DFT results

Sc$_{2}$Pd$_{5}$Ge in Pbam / r2SCAN / interband ε2 (3 eV): 15 / interband ε2 (5 eV): 8.7